Simulation summary

rhombohedral barium bismuthate(101̄0) surface, d_slab = 3.6 Å
functional: HSE06 hybrid DFT
calculated smallest direct gap: 2.463 eV

HfP₂O₆F₂ (space group No. 164), isolated sheet, 2-layer slab
functional: r²SCAN+D3(BJ)
calculated smallest direct gap: 5.550 eV